Calculations on Hf₂Ru in P3̄m1 with r2SCAN (remark: without LO-TO splitting) yield a top zone-centre optical mode of 176 cm⁻¹. Calculations on AgPt5 in P4/mmm with r2SCAN yield a ρ0 × λ (∥ c) of 14.96 10⁻¹⁶ Ω m². Calculations on Mo₂VN₃ in Amm2 with PBEsol yield an E_form of -0.8 eV/atom. With LDA (VWN), we obtain for 1T-VS2 in P-3m1 (+2.25% shear strain between [11-20] and [0001]) a near-Fermi-level density of states (DOS, window half-width ≈ 0.2 eV) of 0.848 states/eV per atom, a mean magnitude of the group velocity on the Fermi surface of 2.649 10⁵ m/s and a max. atomic spin moment ms of 0.000 μB. With r2SCAN, we obtain for HfTiC₂ in Pmmn an e-ph coupling constant of 0.224 and an electron MFP at 300 K of 18.91 nm. With WC, we obtain for Cs₂RbI₃ in P3̄m1 a theoretical Eg^dir of 3.825 eV. With r2SCAN+SOC, we obtain for CsBiSTe in R3m a theoretical band gap of 0.9 eV. With r2SCAN, we obtain for MgYAlPb₂ in P3m1 an E_form of -0.3 eV/atom. Calculations on BaCaMgTe₃ in Cmcm (-1.5% biaxial strain in the (100) plane) with r2SCAN yield a wavenumber of the lowest-lying optical phonon at the Brillouin zone centre (negative if imaginary) of 28.29 cm⁻¹, an average high-frequency dielectric constant of 5.871 and an isotropically averaged refractive index n(λ → ∞) of 2.423. Calculations on MgLu₃N in Pm3̄m with LDA (remark: without LO-TO splitting) yield a top zone-centre optical mode of 390 cm⁻¹. With HSE06, we obtain for MgLuNO in P4/mmm (on the lattice of MgScNO) a theoretical band gap of 1.6 eV. Calculations on BaPt₃P in P4mm with LDA yield a near-Fermi-level density of states (DOS, window half-width ≈ 0.2 eV) of 0.600 states/eV per atom.